LDA gives monoclinic MnNiP2S6 (space group C2, No. 5) (-3.6% equibiaxial strain in (001), other strain components zero) (remark: doubtful) a strain energy per atom of 14.64 meV atom⁻¹ and a mean in-plane stress σ_∥ (positive = tensile) of -6.816 GPa. LAK predicts that hexagonal ScTlS2 (space group P63/mmc, No. 194) (+5.4% shear deformation between [0001] and [1-100]) has a hole effective mass (harmonic mean over directions) of 0.415 m_0, a strain energy per atom of 4.490 meV atom⁻¹ and a shear stress component of 1.100 GPa.